[rev-vdW-DF2] Cl₂CrF (#71): E_form = -1.7 eV/atom
[r2SCAN] Ba₃MnO₄ (#167): E_form = -2.5 eV/atom
[rev-vdW-DF2] F₆InPd (#12): E_form = -1.8 eV/atom
[r2SCAN] O₈RuSr₄Ti (#65): E_form = -2.9 eV/atom
[r2SCAN] ordered Sn₁.₂₅Si₀.₇₅Pb (#156): E_form = 0.3 eV/atom
[MS-B86bl] Al₃Cu₂PtSc₃ (#189): E_form = -0.7 eV/atom
[WC] double perovskite barium iron molybdate (remark: doubtful: it includes the strain energy of another functional's geometry): E_form = -2.4 eV/atom
[r2SCAN] CrN₅Ti₃V (#160) (remark: doubtful): E_form = -1.6 eV/atom
[SCAN] Hf2Ir2Co2InAl (P-4m2) (remark: doubtful: it includes the strain energy of another functional's geometry): E_form = -0.9 eV/atom
[r2SCAN] AgS₂Tm (#166): E_form = -1.4 eV/atom
[r2SCAN] Cd2GeSiAs4 (I-42m): E_form = -0.1 eV/atom
[r2SCAN] In4Al3Sb7 (R3m), R3m order with 29% unlike pairs: E_form = -0.2 eV/atom
[r2SCAN] Pd₇Zr₂ (#12) (remark: doubtful: it includes the strain energy of another functional's geometry): E_form = -0.6 eV/atom
[PBEsol] zinc metastannate (#155): E_form = -1.6 eV/atom
[PBEsol] Ag₅Y (#12) (remark: doubtful: it relaxed to a cell whose proportions differ from the given one's by over 8%): E_form = -0.1 eV/atom
[SevenNet-0 (machine-learned potential)] Ca₃In₃MgSr (#166), R-3m configuration, 50% heteroatomic pairs: E_form = -0.4 eV/atom
[r2SCAN+rVV10] TaNbS4 (P2/m): E_form = -1.2 eV/atom
[r2SCAN] Ga₄InP₄Sb (#44): E_form = -0.4 eV/atom
[MACE-MPA-0 (machine-learned potential)] CoFe₄Pb₂ (#166): E_form = 0.4 eV/atom
[HSE06] CdSr2RhO5 (Immm) (remark: doubtful: it includes the strain energy of another functional's geometry): E_form = -1.6 eV/atom
[PET-OMat-S (machine-learned potential)] Cs₂I₆Th (#225): E_form = -1.6 eV/atom
[LDA] CSi₈Sn (#160) (remark: doubtful: it includes the strain energy of another functional's geometry): E_form = 0.3 eV/atom
[N12] Sr4GaSi3 (Pmm2): E_form = -0.3 eV/atom
[rVV10] C7H6N4Se (P-1): E_form = 0.1 eV/atom